- gaseous Nb(O)Me2⁺, singlet, cation of: dimethyloxoniobium: ωB97X-D3(BJ) zero-point vibrational energy 1.974 eV
- uncovered (111) face of copper, C atom (bonded to 3 H and Al; one of 2 alike) of intact adsorbed AlMe2F, adsorbed at a surface density of 1.14 × 10¹⁴ per cm²: RPBE ΔSCF on r²SCAN+rVV10 geometries (remark: not checked against measurements) core-level C 1s binding-energy shift (relative to C bonded to 3 H and Al in gaseous AlMe2F, after adding the adsorbate-free surface's work function) -2.43 eV
- first intermediate along the reaction coordinate for breaking the Si-N bond of Si(NH2)2(OH)-NHSiH3 (a cluster representing silicon nitride) with HF2⁻ in aqueous medium, 3 further explicit waters, etchant at 1 mol/L, associative path; at this point: adduct: ωB97M-V/SMD//B3LYP-D4 Wiberg bond order (WBO) of the silicon–nitrogen bond to the leaving group 0.75, IAO charge on the central Si atom 1.81 e, IAO partial charge of the leaving nitrogen atom -1.19 e, Si-F WBO (newly formed bond) 0.47
- fluorine-terminated rutile SnO2(110) at 9.3 F nm⁻², reaction Sn* + 4 F* + 2 Al(CH3)3(g) → Sn vacancy + SnF2(CH3)2(g) + 2 AlF(CH3)2(g) at a top Sn atom (originally bonded to 5 O and 1 F), lateral cell area of 1.29 nm²: RPBE//r²SCAN+rVV10 (remark: r2SCAN+rVV10 missed its lab check on which materials etch; sensitive to the slab's thickness) overall reaction energy, normalised to the number of atoms removed -0.46 eV
- Pt(MeCp)Me3 adsorbed on bare monoclinic HfO2(-111), adsorbed as the whole molecule, 0.76 per square nanometre: r²SCAN+rVV10 (remark: not checked against measurements) adsorption energy, defined as E(adsorbate/surface) − E(surface) − E(free adsorbate) -1.14 eV
- gaseous AlF3(C2H4), name: (ethylene)trifluoroaluminium: ωB97M-V without VV10//ωB97X-D3(BJ) (remark: not checked against measurements) orientationally averaged static electronic polarizability 6.89 Å³
- SiMe2(NMe2)2 adsorbed on a free monolayer of MoS2, with one top S in 16 missing, coverage 0.72 per nm², intact: r²SCAN+rVV10 closest nonbonded contact between adsorbate H and surface S 2.81 Å, largest adsorption-induced change in Si-N bond length 0.032 Å, largest adsorption-induced change in C-N bond length 0.010 Å
- InCl3 adsorbed on bare C54-TiSi2(001), coverage 0.64 per nm², intact: r²SCAN+rVV10 (remark: partly dissociated, with a bond stretched by over 18%; the thin slab distorts; the surface is metastable, as it has a lower form; at best metastable, as a reacted form is lower in r2SCAN+rVV10) adsorbate net charge from Bader analysis -1.01 e, work function change upon adsorption 1.00 eV
- zinc-blende BP [#216], Si_P center, q = -1, defect density 1×10²⁰ cm⁻³, without phonon-carrier scattering: r²SCAN + T-matrix and Boltzmann transport (remark: this method missed its lab check on dopants that give free carriers; the change in the bonds probably reaches beyond the atoms calculated) ⟨τ_ph-def⁻¹⟩ at 1.5 THz (mass difference only) 0.00030 ns⁻¹, ⟨τ_ph-def⁻¹⟩ at 2 THz (mass difference only) 0.00096 ns⁻¹, ⟨τ_ph-def⁻¹⟩ at 3 THz (mass difference only) 0.0052 ns⁻¹, ⟨τ_ph-def⁻¹⟩ at 4 THz (mass difference only) 0.018 ns⁻¹, ⟨τ_ph-def⁻¹⟩ at 6 THz (mass difference only) 0.14 ns⁻¹, ⟨τ_ph-def⁻¹⟩ at 8 THz (mass difference only) 0.79 ns⁻¹
- amorphous phase of In-Ga-Zn-O with 10:1:1 cation stoichiometry, O atom (neighbours Ga at 1.92 Å (which has 5 O), In at 2.12 Å (5 O), In at 2.22 Å (5 O), In at 2.43 Å (6 O)), pristine, quenched model 2, 1 eV broadening, energies calibrated against the measured ZnO peak: r²SCAN with a full core hole (remark: such values missed their lab check; a learned potential made the glass) O K-edge absorption onset at a cross section of 0.25 Mb 532.01 eV, centroid energy of the O K-edge absorption spectrum between 528 and 548 eV 538.11 eV, O K-edge XAS peak position (1st of 2 peaks) 534.6 eV, O K-edge absorption peak energy (2nd of 2 peaks) 538.3 eV
- atomic I adsorbed on Si-terminated hexagonal MoSi2(10-11): r²SCAN+rVV10//rev-vdW-DF2 (remark: the same calculation in rev-vdW-DF2 missed its lab check on binding energies; the surface itself rearranges) Gibbs adsorption energy within the harmonic approximation at 200 °C and 10 Pa -1.79 eV, Gibbs adsorption energy within the harmonic approximation at 300 °C and 10 Pa -1.58 eV, Gibbs adsorption energy within the harmonic approximation at 400 °C and 10 Pa -1.37 eV
- the gas-phase ligand exchange Si(CH3)3(N(CH3)2) + AlH3 → SiH(CH3)3 + AlH2(N(CH3)2): transition-state theory with Eckart tunneling on PW6B95-D3(BJ)//ωB97X-D3(BJ) (remark: not checked against measurements; overstated, as the saddle lies below the reactants) log₁₀ of the second-order rate constant (cm³ molecule⁻¹ s⁻¹) in the infinite-pressure limit at 100 °C -12.4, log₁₀ of the second-order rate constant (cm³ molecule⁻¹ s⁻¹) in the infinite-pressure limit at 200 °C -12.9, log₁₀ of the second-order rate constant (cm³ molecule⁻¹ s⁻¹) in the infinite-pressure limit at 300 °C -13.2, log₁₀ of the second-order rate constant (cm³ molecule⁻¹ s⁻¹) in the infinite-pressure limit at 400 °C -13.4
- gaseous SnHEt⁺, doublet, cation of: ethylhydridotin: ωB97X-D3(BJ) Hirshfeld charge on Sn 0.83 e, Hirshfeld partial charge on the terminal hydrogen bound to the central tin -0.03 e, total Hirshfeld charge of the C₂H₅ ligand 0.20 e, unpaired spin population on tin from Hirshfeld analysis 0.61, Hirshfeld spin density on the terminal H of the central Sn atom 0.09, Hirshfeld spin density on the ethyl group 0.30
- low-density amorphous InGaZnO4 (4.75 g/cm³), 12 non-hydroxyl O atoms (those within 4 Å of the defect) at interstitial H (charge -1; as a hydroxyl; nearest metals Ga at 2.4 Å, Zn at 2.6 Å, In at 2.8 Å, Zn at 3.3 Å and Zn at 3.4 Å): DFT-r2SCAN (remark: not checked against measurements; a learned potential made the glass; metals trap two of the electrons, and in HSE06 such forms are almost never as stable as charge +1; includes a lasting rearrangement of the glass; without the cell's charged background, about 0.2 eV higher per unit of positive charge) average initial-state O 1s core-level binding energy shift relative to the same atoms in the defect-free structure -0.21 eV
- gas-phase dissociative electron attachment e⁻ + Mo(iPrCp)H2 → MoH2⁻ + iPrCp: r²SCAN-D4//ωB97X-D3(BJ) (remark: not checked against measurements) thermochemical threshold E_th(0 K) 2.24 eV
- Rh(001)/P4mm-PbTiO3(001)/Rh(001) junction in short circuit, 17 cation planes thick, ending in PbO, fcc Rh strained to fit the film, abrupt single-domain model: RPBE on r²SCAN+rVV10 geometries (remark: the same calculation in r2SCAN+rVV10 missed its lab check; includes any change in the interface's bonding) electron barrier change ΔΦ_n upon polarization switching (away from the electrode minus toward it) 0.24 eV
- Si44N62H26 model of a-SiN:H with 20% hydrogen content, one H2 molecule, single-cell bottleneck, ring: 6 Si + 6 N, centre to nearest atom of unperturbed glass: 1.72 Å, shortest contact: H–H 1.76 Å: rev-vdW-DF2 on r²SCAN+rVV10 geometries (remark: not checked against measurements; the glass is a bond-switching model) overall permeation barrier along the optimal minimum-energy path (MEP) through the glass, referenced to the isolated gas species 1.47 eV, overall diffusion barrier along the optimal minimum-energy path (MEP) through the glass, referenced to the lowest-energy site 1.47 eV
- one In atom on unsupported monolayer 1H-MoS2 with a 21.8° tilt boundary of pentagon-heptagon pairs, S-S bonded: r²SCAN+rVV10 (remark: this method missed its lab check) binding strength at the deepest site, measured from the isolated atom (positive if bound) 2.54 eV, transition-state energy relative to the isolated atom, for passage through the sheet -0.49 eV, formation energy at the most stable site, referenced to bulk In 0.10 eV, transition-state energy for passing through the sheet, relative to bulk In 2.16 eV, energy of the lowest-energy site referenced to the adatom on the pristine sheet -1.14 eV, energy change from an adatom on the pristine sheet to the transition state for crossing the sheet 0.91 eV
- single gas-phase pair of neutral Si and W atoms, spin treatment: unrestricted, state: lowest found: scalar-relativistic r²SCAN ⟨S**2⟩ at r = 0.6 Å 0.00, ⟨S**2⟩ at r = 0.7 Å 0.00, ⟨S**2⟩ at r = 0.8 Å 0.00, ⟨S**2⟩ at r = 0.9 Å 0.00, ⟨S**2⟩ at r = 1 Å 2.01, ⟨S**2⟩ at r = 1.1 Å 2.01
- amorphous In-Ga-Zn oxide (In:Ga:Zn = 4:1:1), O atom (bonded to 3 In at 2.04 to 2.11 Å), defect-free, quenched sample 4: r²SCAN with semicore states (remark: such values missed their lab check; a learned potential made the glass) C_Q(¹⁷O) 6.06 MHz
- the gas-phase ion-pair formation e⁻ + SiHFBr → SiHF⁺ + Br⁻ + e⁻: B2GP-PLYP-D3(BJ)//ωB97X-D3(BJ) (remark: not checked against measurements) thermochemical threshold E_th(0 K) 8.80 eV
- the aqueous cleavage of the Si-O bond of Si(OSiH3)F2-OSiH3 (a cluster model of SiO2) by NH2O⁻, 3 further explicit waters, etchant at 1 mol/L, associative path: ωB97M-V/C-PCM//B3LYP-D4 (remark: this method missed its lab check) Gibbs energy of activation at 25 °C taken as the largest increase from the reactants or any preceding minimum 75.9 kJ/mol, log10 of the Eyring rate constant per bond (s⁻¹) at 25 °C and 1 M etchant -0.5
- the reaction CC(O)CHCO* → CHC(C)O* + CO* on Mo(111): harmonic transition-state theory on optB88-vdW//rev-vdW-DF2 (remark: the same calculation in rev-vdW-DF2 missed its lab check on barriers) log10 of the rate constant of the forward reaction in s⁻¹ at 200 °C 4.7, log10 of the rate constant of the forward reaction in s⁻¹ at 300 °C 6.2, log10 of the rate constant of the forward reaction in s⁻¹ at 400 °C 7.2, log10 of the reverse rate constant in s⁻¹ at 300 °C, per site at unit coverages 4.8
- amorphous phase of In-Ga-Zn-O with 4:2:3 cation stoichiometry, Ga atom (bonded to 5 O; 3.67 Å from the defect) at an O vacancy (charge +2; the missing O was bonded to 2 In and 2 Zn; nearest metals Zn at 2.3 Å, In at 2.5 Å, Zn at 2.6 Å, In at 3.1 Å and In at 3.3 Å): DFT-r2SCAN (remark: not checked against measurements; a learned potential made the glass; without the cell's charged background, about 0.2 eV higher per unit of positive charge; with the core hole its sign may differ) ΔE_B(Ga 1s, initial state) with respect to the pristine-film Ga average 0.16 eV, initial-state chemical shift of the Ga 1s XPS binding energy from the same atom's defect-free value 0.15 eV
- H-passivated 4H-SiC(11-20), neutral B atom on C's site, 1.07 nm² slab cell: RPBE//r²SCAN+rVV10 (remark: r2SCAN+rVV10 missed its lab check) segregation energy from the fifth atomic layer to the top atomic layer (negative if favourable) -0.11 eV, segregation energy from the fifth atomic layer to the second atomic layer (negative if favourable) -0.01 eV, segregation energy, E(atomic layer 3) − E(atomic layer 5) 0.01 eV, segregation energy from the fifth atomic layer to the fourth atomic layer (negative if favourable) -0.01 eV, segregation energy from the fifth atomic layer to the top atomic layer, with that site's H gone to the gas as ½ H2 (negative if favourable) 0.26 eV
- amorphous In-Ga-O with In:Ga = 1:2, Ga atom (neighbours O at 1.84, 1.93, 1.93 and 1.95 Å; nearest metal Ga at 3.03 Å; 1.9 Å from the defect) at an O vacancy (charge +1; the missing O was bonded to 1 In and 2 Ga; nearest metals In at 1.9 Å, Ga at 1.9 Å, Ga at 2.3 Å, Ga at 3.1 Å and Ga at 3.7 Å): HSE06 on r²SCAN geometries (remark: not checked against measurements; a learned potential made the glass; this method's Ga and In couplings were 30 to 70% too small in two measured radicals; the isotropic part lacks core polarization; this form is never the stable one in HSE06) isotropic hyperfine parameter for ⁶⁹Ga 849 MHz, smallest-magnitude principal component of the ⁶⁹Ga HFC tensor 814 MHz, ⁶⁹Ga hyperfine principal value (intermediate in magnitude) 816 MHz, principal ⁶⁹Ga hyperfine coupling constant of largest magnitude 919 MHz
- ZnO:Ca (25 cat%), layered hexagonal structure with the layers fixed flat, cell and ions relaxed to zero stress, single Zn36Ca12O48 SQS cell: DFT-PBEsol (remark: the same calculation in HSE06 missed its lab check) calculated energy band gap (counting any defect levels) 1.36 eV
- monoclinic HfO2(001) film on an amorphous SiO2 substrate, O atom (bonded to 3 Hf at 2.06 to 2.16 Å; 3.5 Å from the defect's centre; 3.1 Å into the monoclinic HfO2 from the interface) at an O vacancy with added 2 H (charge +2; 0.9 Å into the monoclinic HfO2 from the interface) in a stack: PBEsol ΔSCF on HSE06 geometries (remark: atoms' shifts narrowly missed their lab check; one small model of the interface) O 1s binding energy shift with respect to the average peak position within the monoclinic HfO2 without the defect 0.61 eV, initial-state component of the O 1s CLS vs. the mean line in the interior of pristine m-HfO2 0.65 eV, final-state (screening) contribution to the O 1s binding-energy shift with respect to the mean peak position inside the monoclinic HfO2 without the defect -0.04 eV
- single gas-phase pair of neutral Ti and Mo atoms, lowest electronic state found, relative to the separated-atom limit: scalar-relativistic ωB97M-V (remark: not checked against measurements) interatomic potential energy U(r) at r = 0.25 Å 9598.2 eV, interatomic potential energy U(r) at r = 0.3 Å 6388.7 eV, interatomic potential energy U(r) at r = 0.35 Å 4302.1 eV, interatomic potential energy U(r) at r = 0.4 Å 2980.7 eV, interatomic potential energy U(r) at r = 0.45 Å 2140.6 eV, interatomic potential energy U(r) at r = 0.5 Å 1573.6 eV
- InAs (F-43m) with Mg on 1.56% of the In sites (2.8×10²⁰ cm⁻³), periodic array of neutral dopants, at the undoped r2SCAN+rVV10 lattice, site symmetry -43m: DFT-r2SCAN (remark: not checked against measurements) mean bond distance between the magnesium atom and its first neighbours 2.582 Å, off-centre displacement of magnesium 0.00 Å, average nearest-neighbor distance of the replaced atom in the undoped crystal 2.634 Å
- 8-formula-unit perovskite CaTiO3 cell containing 1 N and 1 F in place of O atoms, stress-free P1 cell, most stable ordering found, pseudocubic frame with a ≤ b ≤ c: PBEsol on r²SCAN+rVV10 geometries (remark: this method missed its lab check) a-axis high-frequency permittivity ε_∞ 6.12, b-axis optical permittivity 6.14, ε_∞ along c 6.04
- vitreous In2O3, reaction In-O + H2O → In-OH + H-O of one molecule with one In-O bond, one bond selected for low E_TS, r = 2.02 Å, CN(attacked In) = 6 O, CN(leaving O) = 3 In, θ(In–O–In) = 98° and 138° relative to the bond: transition-state theory on r²SCAN+rVV10 (remark: not checked against measurements; a learned potential made the glass; other bonds change too; rough, as the saddle's unstable mode wasn't resolved; the attacked bond doesn't fully break; no tunnelling or back reaction) log₁₀ A (pre-exponential factor A in s⁻¹, with zero-point correction, 25 °C) 12.5, log₁₀ A (pre-exponential factor A in s⁻¹, with zero-point correction, 400 °C) 12.9, log₁₀ A (pre-exponential factor A in s⁻¹, with zero-point correction, 900 °C) 13.1